Calculations on three-step thermal ALD of IrAl with Ir(CH₂CHCH₂)₃, Al(CH₃)₂Cl and H₂ pulses, in that order, on IrAl(110) with mixed Al–Ir termination (doses: 10 Pa for 2 s then 100 Pa for 10 s then 100 Pa for 10 s, with 5 s purges) with a mean-field microkinetic model on RPBE//rev-vdW-DF2 (worse than guessing on published processes) (remark: this model missed its lab check; the model has no sink for the precursor's carbon, so any that stays limits growth; some by-products' volatility is assumed; no growth of IrAl; that may be false, as this functional puts deposition too far uphill; not yet steady) yield a net Al gain per ALD cycle at a substrate temperature of 200 °C of 0.070 atoms/nm², a net Ir gain per ALD cycle at a substrate temperature of 200 °C of 0.00 atoms/nm², a net Al gain per ALD cycle at a substrate temperature of 300 °C of 0.00 atoms/nm², a net Ir gain per ALD cycle at a substrate temperature of 300 °C of 0.00 atoms/nm², a net Al gain per ALD cycle at a substrate temperature of 400 °C of 0.0087 atoms/nm² and a net Ir gain per ALD cycle at a substrate temperature of 400 °C of 0.00 atoms/nm². With a mean-field microkinetic model on RPBE//rev-vdW-DF2 (worse than guessing on published processes), we obtain for thermal ALD of NiAl on Al/Ni-terminated NiAl(110) from NiCp(NO), then Al(CH3)3, then H2 (doses: 10 Pa for 2 s then 100 Pa for 10 s then 100 Pa for 10 s, with 5 s purges) (remark: this model missed its lab check; the model has no sink for the precursor's carbon, so any that stays limits growth; saturation is unsure, as dense layers rebuild the surface; no growth of NiAl, with solid Al2O3 favoured; that may be false, as this functional puts deposition too far uphill; not yet steady) a net Al gain per ALD cycle at a substrate temperature of 300 °C of 0.0079 atoms/nm² and a net Ni gain per ALD cycle at a substrate temperature of 300 °C of 0.00 atoms/nm². Calculations on thermal ALD of RuAl on Al-terminated RuAl(100) from Ru(EtCp)2, then Al(CH3CH(CH2)CH3)3 (doses: 10 Pa for 2 s then 100 Pa for 10 s, with 5 s purges) with a mean-field microkinetic model on optB88-vdW//rev-vdW-DF2 (worse than guessing on published processes) (remark: this model missed its lab check; depends on steps whose barriers are unknown; the model has no sink for the precursor's carbon, so any that stays limits growth; the cycles deposit an excess of the co-reactant's metal; the co-reactant alone keeps depositing its own metal) yield a net Al gain per ALD cycle at a substrate temperature of 200 °C of 5900 atoms/nm², a net Ru gain per ALD cycle at a substrate temperature of 200 °C of 0.00 atoms/nm², a net Al gain per ALD cycle at a substrate temperature of 300 °C of 410000 atoms/nm², a net Ru gain per ALD cycle at a substrate temperature of 300 °C of 0.00 atoms/nm², a net Al gain per ALD cycle at a substrate temperature of 400 °C of 7.2e+06 atoms/nm² and a net Ru gain per ALD cycle at a substrate temperature of 400 °C of 0.011 atoms/nm². With a mean-field microkinetic model on rev-vdW-DF2 (worse than guessing on published processes), we obtain for thermal ALD of TiAl on Al-terminated γ-TiAl(110) from TiCpCl3, then AlCl3, then H2 (doses: 10 Pa for 2 s then 100 Pa for 10 s then 100 Pa for 10 s, with 5 s purges) (remark: this model missed its lab check; the model has no sink for the precursor's carbon, so any that stays limits growth; saturation is unsure, as dense layers rebuild the surface; no growth of TiAl, with solid TiCl2 favoured; that may be false, as this functional puts deposition too far uphill; not yet steady) a net Al gain per ALD cycle at a substrate temperature of 100 °C of 0.012 atoms/nm² and a net Ti gain per ALD cycle at a substrate temperature of 100 °C of -0.013 atoms/nm². With a mean-field microkinetic model on rev-vdW-DF2 (worse than guessing on published processes), we obtain for thermal ALD of Al₃Ta on Al-terminated Al₃Ta(110) using Ta(CH₃O)₅ and then Al(CH₃)₃ (doses: 10 Pa for 2 s then 100 Pa for 10 s, with 5 s purges) (remark: this model missed its lab check; the model has no sink for the precursor's carbon, so any that stays limits growth; saturation is unsure, as dense layers rebuild the surface; the cycles deposit an excess of the co-reactant's metal, with solid Al2O3 favoured; the co-reactant alone keeps depositing its own metal) a net Al gain per ALD cycle at a substrate temperature of 400 °C of 3.6 atoms/nm² and a net Ta gain per ALD cycle at a substrate temperature of 400 °C of 0.00 atoms/nm². With a mean-field microkinetic model on r2SCAN+rVV10//rev-vdW-DF2 (worse than guessing on published processes), we obtain for Al₃Ti thermal ALD (Ti(CH₃)Cl₃/purge/Al(N(CH₃)₂)3/purge/H₂/purge) on the Al-terminated (110) surface of Al₃Ti (doses: 10 Pa for 2 s then 100 Pa for 10 s then 100 Pa for 10 s, with 5 s purges) (remark: this model missed its lab check; the model has no sink for the precursor's carbon, so any that stays limits growth; saturation is unsure, as dense layers rebuild the surface; self-limited growth, with solid C favoured) a net Al gain per ALD cycle at a substrate temperature of 400 °C of 4.1 atoms/nm² and a net Ti gain per ALD cycle at a substrate temperature of 400 °C of 1.3 atoms/nm². With a mean-field microkinetic model on RPBE//rev-vdW-DF2 (worse than guessing on published processes), we obtain for thermal ALD of Al3Sc on Al/Sc-terminated Al3Sc(111) from ScI3, then Al(CH3)3, then H2 (doses: 10 Pa for 2 s then 100 Pa for 10 s then 100 Pa for 10 s, with 5 s purges) (remark: this model missed its lab check; saturation is unsure, as dense layers rebuild the surface; no growth of Al3Sc; that may be false, as this functional puts deposition too far uphill; not yet steady) a net Al gain per ALD cycle at a substrate temperature of 100 °C of 0.00 atoms/nm² and a net Sc gain per ALD cycle at a substrate temperature of 100 °C of 0.0061 atoms/nm². With a mean-field microkinetic model on RPBE//rev-vdW-DF2 (worse than guessing on published processes), we obtain for thermal ALD of CuAl2 on Al-terminated θ-CuAl2(001) from Cu(acac)2, then AlH(CH3)2 (doses: 10 Pa for 2 s then 100 Pa for 10 s, with 5 s purges, acac: acetylacetonate) (remark: this model missed its lab check; the precursor already loosens a ligand as it lands; the model has no sink for the precursor's carbon, so any that stays limits growth; saturation is unsure, as dense layers rebuild the surface; the cycles deposit an excess of the co-reactant's metal, with solid Al2O3 favoured; the co-reactant alone keeps depositing its own metal) a net Al gain per ALD cycle at a substrate temperature of 200 °C of 13 atoms/nm², a net Cu gain per ALD cycle at a substrate temperature of 200 °C of 0.00 atoms/nm², a net Al gain per ALD cycle at a substrate temperature of 300 °C of 110 atoms/nm², a net Cu gain per ALD cycle at a substrate temperature of 300 °C of 0.00 atoms/nm², a net Al gain per ALD cycle at a substrate temperature of 400 °C of 890 atoms/nm² and a net Cu gain per ALD cycle at a substrate temperature of 400 °C of 0.00 atoms/nm². Calculations on three-step thermal ALD of RhAl with Rh(CH₂CHCH₂)(CO)₂, Al(CH₃)₃ and H₂ pulses, in that order, on RhAl(110) with mixed Al–Rh termination (doses: 10 Pa for 2 s then 100 Pa for 10 s then 100 Pa for 10 s, with 5 s purges) with a mean-field microkinetic model on RPBE//rev-vdW-DF2 (worse than guessing on published processes) (remark: this model missed its lab check; the model has no sink for the precursor's carbon, so any that stays limits growth; self-limited growth, off the film's composition, with solid C favoured) yield a net Al gain per ALD cycle at a substrate temperature of 200 °C of 0.077 atoms/nm², a net Rh gain per ALD cycle at a substrate temperature of 200 °C of 0.90 atoms/nm², a net Al gain per ALD cycle at a substrate temperature of 300 °C of 0.32 atoms/nm² and a net Rh gain per ALD cycle at a substrate temperature of 300 °C of 5.0 atoms/nm². Calculations on thermal ALD of CoAl on Al/Co-terminated CoAl(110) from Co(acac)2, then Al(CH3)2Cl, then H2 (doses: 10 Pa for 2 s then 100 Pa for 10 s then 100 Pa for 10 s, with 5 s purges, acac: acetylacetonate) with a mean-field microkinetic model on rev-vdW-DF2 (worse than guessing on published processes) (remark: this model missed its lab check; the model has no sink for the precursor's carbon, so any that stays limits growth; no growth of CoAl, with solid C favoured; that may be false, as this functional puts deposition too far uphill; not yet steady) yield a net Al gain per ALD cycle at a substrate temperature of 200 °C of 0.0093 atoms/nm² and a net Co gain per ALD cycle at a substrate temperature of 200 °C of 0.0093 atoms/nm².